gold diffusion along the coincidence-site-lattice interface between copper (111) and titanium-terminated TiN(111), lattices matched 4:3 by surface cells, in-plane rotation 30°, TiN lattice strained to fit by -2.4% and -2.4% | r²SCAN (remark: this method missed its lab check; an idealized interface) | segregation energy from its most stable site in bulk Cu (negative if bound): -0.22 eV
In-Ga-O in the amorphous phase (In:Ga at. ratio 1:2), O atom (bonded to 2 In and 1 Ga; 2.78 Å from the defect) at an O vacancy with one H 2.7 Å away (charge -1; as H on metal; the missing O was bonded to 1 In and 2 Ga; the metals nearest to the vacant site are Ga at 0.8 Å, In at 2.3 Å, Ga at 2.8 Å, Ga at 3.2 Å and Ga at 3.5 Å) | LAK on r2SCAN geometries (remark: such values missed their lab check; a learned potential made the glass; metals trap two of the electrons, and in HSE06 such forms are almost never as stable as charge +1) | quadrupole coupling C_Q of ¹⁷O: 5.59 MHz
outward diffusion of N at the Si/Ti-terminated C54-TiSi2(131) surface, axes a < b < c, the most weakly bound atom of an adsorbed layer of 9.5 N atoms/nm² (7 per cell), with the others left on the surface, from its most stable site up to 2.15 Å deep to that on the surface | RPBE + harmonic transition-state theory on rescaled rev-vdW-DF2 geometries and vibrations (remark: not checked against measurements; the layer reconstructs the surface, and other reconstructions may be lower; a lower route may have been missed) | log10 of the rate constant in s⁻¹ (200 °C): -8.6 | log10 of the rate constant in s⁻¹ (300 °C): -4.8 | log10 of the rate constant in s⁻¹ (400 °C): -2.1
amorphous mixed oxide of indium, gallium and zinc in the atomic proportions 2:3:1, In atom (with a share of the trapped electrons; neighbours O at 2.12, 2.14, 2.16 and 2.42 Å; nearest metal Ga at 2.80 Å; 2.63 Å from the defect) at interstitial H (charge -1; as a hydroxyl; nearest metals Zn at 2.4 Å, Zn at 2.5 Å, In at 2.6 Å, Ga at 2.9 Å and Ga at 3.3 Å) | HSE06 ΔSCF on r2SCAN geometries (remark: not checked against measurements; a learned potential made the glass; metals trap two of the electrons, and in HSE06 such forms are almost never as stable as charge +1; includes a lasting rearrangement of the glass; without the cell's charged background, about 0.2 eV higher per unit of positive charge) | core-level In 3d binding-energy shift (relative to its element's mean in the defect-free film): -0.22 eV
Hf at the Si site near the interface of orthorhombic Hf0.5Zr0.5O2(100) on a-SiO2, at a depth of 1.2 Å in amorphous SiO2 from interface 2, 4-fold coordinated by O | HSE (remark: one site in one model; its rebonding leaves an atom further out short of a bond; involves a charge at which the stack's own anions bond to each other; this method missed its lab check; includes rebonding) | mass-weighted displacement ΔQ between the charge states (+2/0): 12.0 amu^½ Å
B in the Cu (fcc) Σ27 (115)[1-10] symmetric tilt grain boundary, interstitial occupancy, solute areal density of 1.0×10¹⁴ cm⁻² | PBEsol + Landauer transport (remark: the same calculation in r2SCAN missed its lab check on pure metals' clean boundaries; may depend on the cell's size; may not be converged; the boundary changed form in its last relaxation) | specific resistance added to the clean boundary's: 0.063 fΩ m² | specific resistance: 0.185 fΩ m² | mean electron reflection probability: 17.3 % | Landauer conductance per area: 0.9361 ×10¹⁵ S/m²
HCl/SiCl-covered δ-Ni2Si(100) (b < a < c, Ni-terminated, 3.8 SiCl/nm²), surface cell area 1.05 nm² | rev-vdW-DF2 (remark: this method missed its lab check on clean surfaces) | adsorption energy (negative if bound): -0.72 eV
monoclinic HfO2(001) after fluorination, with 7.6 F atoms/nm² in bridge sites, O atom (bonded to C) of intact adsorbed CO, adsorbed at a surface density of 0.95 × 10¹⁴ per cm² | PBEsol ΔSCF on r2SCAN+rVV10 geometries (remark: not checked against measurements; one of several forms of this termination; the surface is metastable, as it has a lower form; less sure, as electrons probably drifted into a level that the hole pulls down) | core-level O 1s binding-energy shift (relative to O bonded to C in gaseous CO): -1.36 eV
Re (space group P63/mmc), in tension along [0001], other stresses relaxed | r²SCAN (remark: in r2SCAN the structure is unstable, or nearly so, even before it's strained) | volume change (at 1% tensile strain): 0.5 % | volume change (at 2.5% tensile strain): 1.4 % | volume change (at 5% tensile strain): 2.9 % | volume change (at 7.5% tensile strain): 4.5 % | volume change (at 10% tensile strain): 6.1 % | volume change (at 12.5% tensile strain): 7.6 %
Ga-Zn-O in the amorphous phase (Ga:Zn at. ratio 2:1), Ga atom (bonded to 4 O; 3.39 Å from the defect) at an O vacancy holding two H (charge +2; as one H on metal and a hydroxyl; the missing O was bonded to 2 Ga and 1 Zn; nearest metals Ga at 1.8 Å, Ga at 1.9 Å, Zn at 3.2 Å, Ga at 3.4 Å and Ga at 3.5 Å) | r²SCAN (remark: not checked against measurements; a learned potential made the glass; without the cell's charged background, about 0.2 eV higher per unit of positive charge; with the core hole its sign may differ) | initial-state Ga 1s binding-energy shift (relative to its element's mean in the defect-free film): -0.22 eV | initial-state Ga 1s binding-energy shift (relative to the same atom without the defect): 0.09 eV
reduced-density amorphous InGaZnO4 (ρ = 4.75 g cm⁻³), O atom (bonded to 1 In, 1 Ga and 1 Zn; 3.73 Å from the defect) at two interstitial H from a split H2 (charge 0; as one H on metal and a hydroxyl; the metals nearest to either H are Zn at 1.9 Å, In at 1.9 Å, Ga at 2.4 Å, In at 2.5 Å and Zn at 3.2 Å) | LAK on r2SCAN geometries (remark: such values missed their lab check; a learned potential made the glass) | quadrupole coupling C_Q of ¹⁷O: 4.14 MHz
monoclinic ZrO2, Cd_Zr center, total spin moment of 1 μB in the -1 charge state and 0 μB in the -2 charge state | HSE (remark: one charge is never the lowest (negative U); such values missed their lab check) | emission width at 0 K (electron capture at charge -1): 0.61 eV
In-Zn-O in the amorphous phase (In:Zn at. ratio 2:1), O atom (bonded to 4 In; 2.12 Å from the defect) at an O vacancy holding two H (charge +2; as one H on metal and a hydroxyl; the missing O was bonded to 3 In and 1 Zn; nearest metals In at 2.1 Å, In at 2.1 Å, In at 2.6 Å, Zn at 2.9 Å and In at 3.2 Å) | r²SCAN (remark: such values missed their lab check; a learned potential made the glass) | quadrupole coupling C_Q of ¹⁷O: 2.92 MHz | field-gradient asymmetry η: 0.54
β-Si3N4(0001) with surface densities of 6.0 nm⁻² for NH2 and 6.0 nm⁻² for NH, band of the less bonded N-H stretch of hydrogen-bonded NH2 bonded to Hf and Si (one mode per cell) at the reacting site before the step N-HfCl2(NH2)* + NH3 → N-HfCl(NH2)2* + HCl (earlier: HfCl4 binds at N-H and loses Cl as HCl, then NH3 replaces the grafted group's Cl with NH2, releasing HCl), cell area 1.5 nm² | r2SCAN+rVV10 | mean length of the stretching bonds: 1.015 Å | Cartesian force constant between the bond's two atoms (along the bond): 40.2 eV/Å² | hydrogen-bond length from H to N: 2.25 Å
gas-phase dissociative ionization e⁻ + Sc(NEtMe)2(OH) → Sc(NEtMe)2⁺ (rearranged) + OH + 2 e⁻ | ωB97M-V//ωB97X-D3(BJ) (remark: not checked against measurements) | thermochemical threshold energy at 0 K: 10.38 eV
cubic RhAl (space group Pm-3m), Ta diffusion via vacancies, substituting for Rh, as a complex with a vacant Rh site | PBEsol on r2SCAN geometries (remark: not checked against measurements) | solute-vacancy binding energy (positive if they attract): 0.15 eV
amorphous In-Ga-Zn oxide (In:Ga:Zn = 10:1:1), O atom (bonded to 4 In; 3.31 Å from the defect) at an O vacancy (charge +2; the missing O was bonded to 2 In and 1 Zn; nearest metals Zn at 1.7 Å, In at 2.5 Å, In at 2.6 Å, In at 3.4 Å and In at 3.5 Å) | HSE06 on r2SCAN geometries (remark: such values missed their lab check; a learned potential made the glass) | quadrupole coupling C_Q of ¹⁷O: 1.97 MHz
amorphous mixed oxide of indium, gallium and zinc in the atomic proportions 3:2:1, In atom (bonded to 5 O; to 6 O without the defect; 3.65 Å from the defect) at interstitial H (charge -1; as H on metal; nearest metals Ga at 1.7 Å, Ga at 1.9 Å, Ga at 2.8 Å, Ga at 2.9 Å and In at 3.3 Å) | LAK on r2SCAN geometries (remark: such values missed their lab check, which had only other elements; a learned potential made the glass; usually not the lowest form at this charge) | quadrupole coupling C_Q of ¹¹⁵In: 202 MHz
wurtzite-phase AlN(0001) layer between two platinum (111) contacts held at the same potential, 8 cation planes thick, fcc Pt strained to fit the film, abrupt single-domain model, with 1 N removed and 1 O added for each outermost cation at its top interface, at the top electrode | PBEsol with a finer k-mesh on r2SCAN+rVV10 geometries (remark: the same calculation in r2SCAN+rVV10 missed its lab check; an electrode reconstructed; includes any change in the interface's bonding) | change in the electron barrier on polarization switching (pointing away from the electrode minus toward it): 1.92 eV
elementary step W(CH3)6(ads) + H(ads) → W(CH3)5(ads) + CH4(ads) on tetragonal WSi2(112) (Si termination) precovered with 7.2 H nm⁻², surface cell area 1.24 nm² | harmonic transition-state theory on r2SCAN+rVV10//rev-vdW-DF2 (remark: the same calculation in rev-vdW-DF2 missed its lab check on clean surfaces' barriers; the layer rearranges into a higher form than its reference, and a lower one may exist; may be too fast, as any rise to the separated fragments isn't counted) | log10 of the forward rate constant in s⁻¹ (200 °C, per site at unit coverages): 7.2 | log10 of the forward rate constant in s⁻¹ (300 °C, per site at unit coverages): 8.1 | log10 of the forward rate constant in s⁻¹ (400 °C, per site at unit coverages): 8.7
prereaction complex for the ligand exchange RhHCl2(g) + SiH4(g) → RhH2Cl(g) + SiH3Cl(g), triplet multiplicity | ωB97X-D3(BJ) | Si-Cl distance (bond that the reaction forms): 3.55 Å | Si-Cl Mayer bond order (bond that the reaction forms): 0.00
InAl3P4 (space group P-43m), Co on In's site, an ordered alloy | r2SCAN with HSE06 band edges (remark: this method missed its lab check on levels) | zero phonon line (electron capture at charge 0): 1.73 eV | relaxation energy (electron capture at charge 0): 0.24 eV | mean phonon energy (electron capture at charge 0): 37 meV | lower bound on the Huang Rhys factor (electron capture at charge 0): 6.5 | classical barrier to nonradiative capture (electron capture at charge 0): 2.34 eV | emission width at 300 K (electron capture at charge 0): 0.28 eV
the reaction Al(C2H5)(Cp)* → Al(Cp)* + C2H5* on Al-terminated Ni2Al3(10-11) | harmonic transition-state theory on rev-vdW-DF2 (remark: this method missed its lab check on barriers; an adsorbate's ring lies on the surface, and has nearly left its metal; the barrier may be far too high, as the path may not begin at the reactant's lowest pose) | log10 of the forward rate constant in s⁻¹ (200 °C): 5.7 | log10 of the forward rate constant in s⁻¹ (300 °C): 6.9 | log10 of the forward rate constant in s⁻¹ (400 °C): 7.8
second transition state in the aqueous oxidation of the Si-H bond of SiH(SiH3)(OH)-H (a cluster model of silicon) by H2O2, 3 further explicit waters, etchant at 1 mol/L, multistep oxidation; at this point: H-O forms, Si-H breaks, O-O breaks and H transfer | B3LYP-D4/C-PCM | Si-H distance (bond to the leaving group): 1.608 Å | magnitude of the imaginary frequency: 587 cm-1
ferroelectric Pca2_1 HfO2(001) film sandwiched between Ag(111) electrodes under short-circuit conditions, monodomain ferroelectric 8 cation layers thick, fcc Ag strained to be commensurate with it, sharp interfaces, zero of polarization at cubic fluorite | r2SCAN+rVV10 (remark: not checked against measurements) | out-of-plane electric field in the film (negative if it opposes the polarization): -0.2 MV/cm
3C-GaP, O_P–Si_Ga, charge -1, spin 1/2, about C1 symmetry, nucleus: Ga with 3 P at 2.42 to 2.57 Å and 1 Ga at 2.81 Å, with the most spin | HSE (remark: this charge is never the stable one; the isotropic part lacks core polarization) | isotropic ⁶⁹Ga hyperfine coupling a: 2482 MHz | axial ⁶⁹Ga hyperfine coupling b (A∥ = a + 2b): 15.8 MHz
F-43m GaSb containing 5.5×10²⁰ cm⁻³ of S_Sb defects (3.12% of Sb sites), neutral dopants in a periodic supercell, lattice constants fixed at the undoped r2SCAN+rVV10 values, without SOC | TASK on r2SCAN geometries (remark: the same calculation in HSE06 missed its lab check) | rise of the absorption edge (undoped host with as many electrons in rigid bands): 0.606 eV | optical effective mass (undoped host with as many electrons in rigid bands): 0.176 m_e | unscreened plasma energy (undoped host with as many electrons in rigid bands): 2.08 eV
In-Ga-O in the amorphous phase (In:Ga at. ratio 1:5), Ga atom (bonded to 6 O; 3.95 Å from the defect) at interstitial H (charge -1; as H on metal; nearest metals Ga at 1.5 Å, In at 2.3 Å, Ga at 2.3 Å, Ga at 3.5 Å and Ga at 3.5 Å) | r²SCAN (remark: not checked against measurements; a learned potential made the glass; usually not the lowest form at this charge; includes a lasting rearrangement of the glass; without the cell's charged background, about 0.2 eV higher per unit of positive charge; with the core hole its sign may differ) | initial-state Ga 1s binding-energy shift (relative to its element's mean in the defect-free film): 0.06 eV | initial-state Ga 1s binding-energy shift (relative to the same atom without the defect): 0.09 eV
tetragonal Al3V (space group I4/mmm), antisite mixing between the sublattices, D0₂₂, LRO parameter 0.75 on a scale from 0 (random) to 1 (ordered), ferromagnetic initial moments | LDA on PBEsol geometries | density of states at the Fermi level: 0.49 states/(eV atom) | energy above the perfect crystal: 0.115 eV/atom
4H-SiC (space group P63mc), Mo on Si's site, 4H polytype, charge 0, spin 1, on the quasi-cubic site of Si, about C3v symmetry, nucleus: C with 4 Si at 1.87 to 1.90 Å, 4.76 Å from the atom with the most spin, mean of 6 alike | r2SCAN on HSE06 geometries (remark: in a test radical the isotropic part was over 25% off the all-electron value) | isotropic ¹³C hyperfine coupling a: 1.53 MHz | axial ¹³C hyperfine coupling b (A∥ = a + 2b): 0.19 MHz
CH2CHCHCH2(ads) on O-precovered Rh(211) with an O areal density of 5.6 × 10^14 cm⁻², surface cell area 1.07 nm² | r2SCAN+rVV10//rev-vdW-DF2 (remark: the same calculation in rev-vdW-DF2 missed its lab check on clean surfaces; the layer rearranges into a higher form than its reference, and a lower one may exist; the search may have missed a lower arrangement of the layer; the slab's lower magnetic state isn't used) | adsorption energy (negative if bound): -2.64 eV | change in adsorption energy from the clean surface (positive if weaker): 0.66 eV
the reaction HI* → H* + I* on Si-terminated Mo3Si(110) precovered with 6.7 I per nm², 1.35 nm² cell | r2SCAN+rVV10//rev-vdW-DF2 (remark: the same calculation in rev-vdW-DF2 missed its lab check on clean surfaces' barriers; any barrier to entering the layer is left out) | energy of the transition state relative to the gas-phase reactant: 0.22 eV